In on N's site in Ti2AlN (P63/mmc) was studied in r2SCAN, where its Bader charge on In equals -1.03 e, its In site moment, m(In) equals 0 Bohr magnetons, its relaxation volume equals 27.5 Å^3, its shortest In-Ti interatomic distance equals 2.42 Å and its shortest In-N interatomic distance equals 3.03 Å.

Within r2SCAN, Si on Ga's site next to a vacancy of As in CuAu-I ordered InGaAs2 (P-4m2) (In and Ga in alternate (001) planes (the real alloy is mostly random), charge 0) (remark: the vacancy's electrons may be shared out unevenly) is found to have an average net Bader charge of 2 indium atoms at a distance of 2.7 Å from the defect centre of 0.54 e, an average net Bader charge of 2 arsenic atoms at a distance of 3.1 Å from the defect centre of -0.75 e, a q_Bader(As) for one atom 3.2 Å from the defect center of -0.77 e, a q_Bader(Ga) for one atom 3.7 Å from the defect center of 0.60 e, an average net Bader charge of 2 arsenic atoms at a distance of 4.0 Å from the defect centre of -0.67 e and an average net Bader charge of 2 gallium atoms at a distance of 4.3 Å from the defect centre of 0.67 e.

A surface In atom (bonded to 5 O, and to O of the adsorbate; 1.2 Å below the adsorbate-free surface's top heavy atom; one of 2 alike) beside intact adsorbed hexafluoroacetylacetone (enol) on clean (111) facet of bixbyite-structured In₂O₃ (coverage 0.56 per nm²) was studied in r2SCAN on r2SCAN+rVV10 geometries, where its In Bader charge (ground state) equals 1.95 e and its QTAIM charge of In in the presence of the core hole, including the hole's charge equals 2.37 e.

Within r2SCAN, Ta-site In in amorphous TaB₂ (mean over sites) (remark: a learned potential made the glass) is found to have a Bader charge on the In atom of 0.87 e, an atomic volume of In from Bader analysis of 13.5 Å^3, a m_In of 0 Bohr magnetons and a nearest-neighbor distance of In of 2.30 Å.

Within r2SCAN, an In atom dissolved interstitially in amorphous TiN (relaxed from the largest voids, mean over sites) (remark: a learned potential made the glass) is found to have an electrons lost by In at its resting site (Bader analysis) of -0.18 e.